Simulation summary

Crystal	Symmetry	System	Functional	Average distance d_avg from Sb to the 3 nearest atoms [angstrom]	Average distance d_avg from As to the 3 nearest atoms [angstrom]
monoclinic SbAsSSeI2	No. 6	1/1 SL	PBE+D3(BJ)	2.680	2.533